Simulation summary

[DFT-PBEsol] CaGePt [P-6m2]: magnetic moment = 0.00 μ_B/atom
[r²SCAN+rVV10] LiLuPdSn [F-43m]: electron effective mass = 0.56 mₑ